First-principles data

Task: estimate the r2SCAN+rVV10 result for the (301) surface of K2Pb2O3 (I213) (against: GaAs) (remark: from the mean of two faces 0.3 eV apart; about 1.0 eV more on a face of like energy).
Answer: ionisation potential from a semi-local functional 3.14 eV and electron affinity at the semilocal level 1.26 eV

Q: What does r2SCAN+rVV10 give for an Y₂Sc₂C₃(1 0 0) slab (I2₁3, no. 199) (atoms: as cut)?
A: The ionisation potential from a semi-local functional is 3.75 eV and the electron affinity at the semilocal level is 2.95 eV.

Task: estimate the DFT-r2SCAN result for a CuAlF₆(011̄2) slab (R3̄, no. 148) (atoms: as cut).
Answer: ionisation potential from a semi-local functional 11.02 eV and electron affinity at the semilocal level 9.03 eV

Q: What does r2SCAN+rVV10 give for an AuInO₂F₂(1 0 0) slab (P2/m, no. 10)?
A: The ionisation potential from a semi-local functional is 7.48 eV and the electron affinity at the semilocal level is 6.03 eV.

Task: estimate the r2SCAN+rVV10 result for a CsYTe₂(101̄4) slab (R3̄m, no. 166).
Answer: ionisation potential from a semi-local functional 4.43 eV and electron affinity at the semilocal level 2.87 eV

Task: estimate the r2SCAN+rVV10 result for a CaAs₂O₆(101̄1) slab (P3̄1m, no. 162).
Answer: ionisation potential from a semi-local functional 8.26 eV and electron affinity at the semilocal level 3.75 eV

Q: What does r2SCAN+rVV10 give for the (101) surface of Cd2TiS4 (I-42m)?
A: The ionisation potential from a semi-local functional is 6.83 eV and the electron affinity at the semilocal level is 5.05 eV.

Task: estimate the r2SCAN+rVV10 result for a LiZnSnSbO₆(0 1 0) slab (Pnn2, no. 34) (atoms: as cut).
Answer: ionisation potential from a semi-local functional 8.96 eV and electron affinity at the semilocal level 6.22 eV

Task: estimate the r2SCAN+rVV10 result for the (0 0 1) face of SnP₂O₇ (tin(IV) pyrophosphate) (P1̄, no. 2) (atoms: as cut).
Answer: ionisation potential from a semi-local functional 10.72 eV and electron affinity at the semilocal level 5.60 eV

Task: estimate the r2SCAN+rVV10 result for a BiInF₈(0 0 1) slab (C2/m, no. 12) (remark: the crystal distorts in a learned potential).
Answer: ionisation potential from a semi-local functional 10.93 eV and electron affinity at the semilocal level 7.37 eV

Q: What does r2SCAN+rVV10 give for the (1 0 0) face of InO(OH) (indium oxyhydroxide) (Pmn2₁, no. 31)?
A: The ionisation potential from a semi-local functional is 6.60 eV and the electron affinity at the semilocal level is 3.93 eV.

Q: What does r2SCAN+rVV10 give for the (001) surface of LiVMoO6 (P21/m) (remark: about 0.5 eV more on a face of like energy; the crystal distorts in a learned potential)?
A: The ionisation potential from a semi-local functional is 7.34 eV and the electron affinity at the semilocal level is 4.36 eV.

Q: What does r2SCAN+rVV10 give for a Nb₂Mo₃O₁₄(0 1 0) slab (Cm, no. 8)?
A: The ionisation potential from a semi-local functional is 8.68 eV and the electron affinity at the semilocal level is 6.53 eV.

Task: estimate the r2SCAN+rVV10 result for the (010) surface of CsNdMgTe3 (Cmcm) (remark: 4f levels left out).
Answer: ionisation potential from a semi-local functional 3.34 eV and electron affinity at the semilocal level 1.50 eV

Task: estimate the r2SCAN+rVV10 result for an YClF₂(0 1 0) slab (Cmcm, no. 63).
Answer: ionisation potential from a semi-local functional 8.62 eV and electron affinity at the semilocal level 2.92 eV

Q: What does r2SCAN+rVV10 give for an YInSe₂(0001) slab (R3̄m, no. 166)?
A: The ionisation potential from a semi-local functional is 3.84 eV and the electron affinity at the semilocal level is 3.17 eV.

Task: estimate the r2SCAN+rVV10 result for the (801) surface of Bi2Zn13SnO8F24 (P2/m).
Answer: ionisation potential from a semi-local functional 8.12 eV and electron affinity at the semilocal level 7.94 eV

Task: estimate the r2SCAN+rVV10 result for the (10-1) surface of PdTiF8 (C2).
Answer: ionisation potential from a semi-local functional 9.70 eV and electron affinity at the semilocal level 7.95 eV

Q: What does r2SCAN+rVV10 give for a CsRbSi₂(1 0 0) slab (C2/c, no. 15)?
A: The ionisation potential from a semi-local functional is 2.24 eV and the electron affinity at the semilocal level is 0.65 eV.

Q: What does r2SCAN+rVV10 give for the (001) surface of CsBa3(CN2)(N3)F4 (P-42m)?
A: The ionisation potential from a semi-local functional is 1.92 eV and the electron affinity at the semilocal level is -1.26 eV.

Q: What does r2SCAN+rVV10 give for the (010) surface of CsNaSe2 (Pmc21)?
A: The ionisation potential from a semi-local functional is 2.74 eV and the electron affinity at the semilocal level is 1.32 eV.

Q: What does r2SCAN+D3 give for the (0001) surface of Li2HfI6 (R-3)?
A: The ionisation potential from a semi-local functional is 6.50 eV and the electron affinity at the semilocal level is 4.04 eV.

Task: estimate the DFT-r2SCAN result for a K₄SeS(1 0 1) slab (P4/mmm, no. 123).
Answer: ionisation potential from a semi-local functional 3.44 eV and electron affinity at the semilocal level 0.84 eV

Task: estimate the DFT-r2SCAN result for a Bi₂Zr₅O₁₃(0 1 0) slab (P2₁/c, no. 14).
Answer: ionisation potential from a semi-local functional 5.69 eV and electron affinity at the semilocal level 2.75 eV